DFT results

Task: estimate the DFT-PBEsol result for the (100) surface plane of Pb₃Sn₂SeTe₄ (I4/mmm) (t_film = 6.7 Å).
Answer: calculated band gap Eg 0.00 eV

Task: estimate the DFT-HSE06 result for the (110) surface plane of NbRhSb (F4̄3m) (t_film = 4.3 Å).
Answer: IP 4.51 eV

Q: What does DFT-r2SCAN give for Pt2NiCuAl6 (P3m1)?
A: The mean density of states in a window of roughly ±0.4 eV centred on EF is 0.193 states/eV per atom.

Task: estimate the r2SCAN+D3(BJ) result for Ga on the Pt site (GaPt) in TiPtS₄ (P3̄m1) (1 out of 6).
Answer: a-axis lattice constant 3.481 Å, unit-cell edge length c 21.53 Å, doped-site bond distance d_avg, averaged over the 6 nearest neighbours 2.426 Å and change in cell volume per atom -1.646 %

Q: What does SG4 give for TiRu₃RhAl₃ (P4mm) (remark: doubtful)?
A: The mean density of states in a window of roughly ±0.2 eV centred on EF is 0.594 states/eV per atom.

Q: What does DFT-PBEsol give for the (100) surface plane of Ti₆Ni₂N (C2/m) (t_film = 5.0 Å)?
A: The mean density of states in a window of roughly ±0.2 eV centred on EF is 1.580 states/eV per atom.

Task: estimate the PET-MAD-S 1.6 (machine-learned potential) result for V₇Ge (I4/mmm).
Answer: modulus of rigidity (Hill average) 48.83 GPa, Hill-averaged Young's modulus 133.7 GPa, C11 236.1 GPa, C12 126.1 GPa, C13 143.2 GPa and C33 233.0 GPa

Task: estimate the DFT (LDA) result for the (001) surface plane of K₂SCl₆ (C2/m) (t_film = 11.1 Å) (remark: doubtful: it includes the strain energy of another functional's geometry).
Answer: surface formation energy 0.13 J m⁻²

Task: estimate the BEEF-vdW result for neutral antisite Zr on the Ga sublattice (ZrGa) in Zr₄CoGa (P4/mcc) (24 atoms/cell).
Answer: mean density of states in a window of roughly ±0.4 eV centred on EF 1.233 states/eV per atom

Task: estimate the DFT-HSE06 result for Co on the Pd site (CoPd) in SrPdP (P2₁3) (1 out of 8).
Answer: substitution energy E_sub 1.47 eV

Task: estimate the HISS result for a (110) surface slab of MgSc₃Ir₂ (slab thickness of about 9 Å, indexed in the ordered cell, Ir atoms nearest the surface replaced with Ni).
Answer: calculated band gap Eg 0.00 eV

Q: What does PET-MAD-S 1.6 (machine-learned potential) give for Fr₂RbLuF₆ (Fm3̄m)?
A: The polycrystalline longitudinal sound velocity is 2.903 km s⁻¹, the transverse acoustic velocity vT in polycrystalline form is 1.407 km s⁻¹ and the Debye temperature from elastic constants is 166.0 K.

Q: What does DFT-PBEsol give for Ca2La2Ag8Si7Ge (I4/mmm) (close pair)?
A: The mean density of states in a window of roughly ±0.4 eV centred on EF is 0.279 states/eV per atom and the pair interaction energy (negative = attractive) is -0.020 eV.

Q: What does r2SCAN+rVV10 give for Ge on the Ti site (GeTi) in C15 TiCo₂ (doped with 25% germanium)?
A: The mean density of states in a window of roughly ±0.4 eV centred on EF is 1.307 states/eV per atom.

Q: What does DFT-PBEsol give for the (100) surface plane of KGdPdO₃ (C2/m) (t_film = 6.3 Å)?
A: The electron affinity (EA) is 2.68 eV.

Q: What does DFT-HSE06 give for CaMg₅ZnCu (Imm2)?
A: The volume per atom is 22.6 A^3/atom.

Task: estimate the DFT-r2SCAN result for the (110) surface plane of Ta₂AuAl (P4mm) (t_film = 8.0 Å).
Answer: work function Φ 4.51 eV

Q: What does PET-MAD-S 1.6 (machine-learned potential) give for Bi substituting for Sn in La3Ir2PtSn3 (P31m) (1 in 9)?
A: The substitution energy E_sub is 0.38 eV.

Task: estimate the DFT-PBEsol result for the (100) surface plane of Fe₂Ir (C2/m) (t_film = 4.2 Å).
Answer: work function Φ 4.66 eV

Q: What does DFT-r2SCAN give for Cd substituting for In (site 1 of 3) in Ag3In2GaSe6 (C2) (1 in 4)?
A: The substitution energy E_sub is 0.81 eV.

Task: estimate the PET-OMAD-S (machine-learned potential) result for Pb on the Bi site (PbBi) in C15 RbBi₂ (1 out of 16).
Answer: substitution energy E_sub 0.17 eV

Q: What does HSE06@PBE give for the (001) surface plane of rock-salt NaCl (t_film = 8.4 Å)?
A: The calculated band gap Eg is 6.37 eV.
In experiments on bulk NaCl (NaCl structure, Fm-3m), the band gap is 8.6 eV.

Q: What does PET-OMat-S (machine-learned potential) give for Sc2Mn2Fe3CoC2 (Fmmm)?
A: The ΔEf is -0.21 eV atom⁻¹.

Q: What does DFT-PBEsol give for Zr₂MoAu (P4/mmm)?
A: The incompressibility is 155 GPa.